{"formula": "tin on the Al sublattice at the Σ3 (111)[11̄0] symmetric tilt grain boundary in NiAl with the CsCl structure", "case": "areal solute density 3.52 atoms/nm²", "xc": "LAK + Landauer transport", "remark": "the same calculation in r2SCAN missed its lab check on pure metals' clean boundaries; may not be converged", "ΔγGB (specific resistance change from the clean GB) [fΩ m²]": -0.002, "area-normalized resistance [fΩ m²]": 0.716, "⟨R⟩, average electron reflection probability [%]": 43.6, "area-normalised Landauer conductance, G/A [×10¹⁵ S/m²]": 0.6086}
{"formula": "N_O with added H near the a-Al₂O₃/a-In₃GaZn₂O₈ interface", "case": "2.4 Å from interface 1 on the amorphous In₃GaZn₂O₈ side", "xc": "DFT-HSE06", "remark": "one site in one model; a metastable level; the glass itself may hold the carrier; includes a wider rearrangement of the stack; this method missed its lab check", "E(+3/+2) − EV, with EV of amorphous In₃GaZn₂O₈ [eV]": 1.53}
{"formula": "amorphous GeSe2", "case": "reaction Ge-Se + NH3 → Ge-NH2 + H-Se of one molecule with one Ge-Se bond, at one 2.4 Å bond picked as typical, with the attacked Ge bonded to 4 Se, and the leaving Se to 2 Ge at an angle of 101° to the bond", "xc": "r2SCAN+rVV10", "remark": "this method missed its lab check on reaction energies; a learned potential made the glass", "overall reaction energy from the free gas molecule and guest-free glass to the product (negative if downhill) [eV]": 0.91}
{"formula": "bare RuO2(110)", "case": "ordered monolayer of the carboxylic acid C19H38O2 (R-COOH → RCOO* + H*, R = octadecyl, H* on a surface anion), 5.1 molecules per nm², 2 per cell", "xc": "BEEF-vdW on rev-vdW-DF2 geometries", "remark": "not checked against measurements; r2SCAN+rVV10's magnetism here may be an artefact", "substrate work function before coating [eV]": 5.78}
{"formula": "reaction Ni(CH3CH(CH3)NC(CH3)NC(CH3)CH3)(iPr-amd)* → Ni(iPr-amd)* + CH3CH(CH3)NC(CH3)NC(CH3)CH3* on Al-terminated Ni2Al3(10-11)", "case": "iPr-amd: N,N'-diisopropylacetamidinate", "xc": "r2SCAN+rVV10//rev-vdW-DF2", "remark": "the same calculation in rev-vdW-DF2 missed its lab check; the saddle has no imaginary mode on a rigid slab", "barrier height from the adsorbed reactant to the transition state [eV]": 0.55}
{"formula": "hydroxyl-covered (0001) plane of α-phase Al₂O₃ with 15.3 × 10¹⁴ bridging OH groups per cm²", "case": "ordered monolayer of the aminosilane C15H35NOSi (O-H* + R-SiMe2(NMe2) → O-SiMe2R* + HNMe2, R = 11-hydroxyundecyl), 3.41 molecules per square nanometre, with 2 in the computational cell", "xc": "r2SCAN+rVV10 on rev-vdW-DF2 geometries", "remark": "this kind of calculation missed its lab check; such changes were mostly too negative", "coating-induced vacuum level shift without band bending [eV]": 0.15}
{"formula": "amorphous Ga-Zn-O with Ga:Zn = 1:1", "case": "Zn atom (with a share of the trapped electrons; neighbours O at 1.92, 2.04 and 2.37 Å; nearest metal Ga at 2.51 Å; 3.38 Å from the defect) at interstitial H (charge -1; as a hydroxyl; nearest metals Zn at 2.5 Å, Ga at 2.5 Å, Zn at 2.5 Å, Ga at 2.6 Å and Ga at 3.0 Å)", "xc": "HSE06 on r2SCAN geometries", "remark": "such values missed their lab check; a learned potential made the glass; metals trap two of the electrons; includes a lasting rearrangement of the glass", "⁶⁷Zn quadrupole coupling C_Q (eQV_zz/h) [MHz]": 31.3, "electric-field-gradient (EFG) asymmetry η": 0.83}
{"formula": "(110)-oriented aluminum with 4.4 × 10¹⁴ bromine atoms/cm² added to its bare surface", "case": "recoil ejection of AlBr from the surface, kick along the outward normal to the group AlBr as a whole with ligands that it shared with its neighbours, which has 7 Al-Al and 1 Br-Al bonds to the surface and whose Al lies 2.40 Å below the highest atom, 0.90 nm² cell at 0 K", "xc": "DFT-r2SCAN", "⟨d(Al-Al)⟩ to the surface before the kick [Å]": 2.79, "r(Br–Al) of the bond to the substrate prior to the kick [Å]": 2.53, "Al-Br bond length within the group before the kick [Å]": 2.52, "net Bader (AIM) charge on the group in the pre-recoil state [e]": -0.46, "net atomic charge from Bader analysis of the Al atom about to be kicked [e]": 0.34, "mean partial charge from Bader analysis on the aluminum attached to it before momentum transfer [e]": 0.08}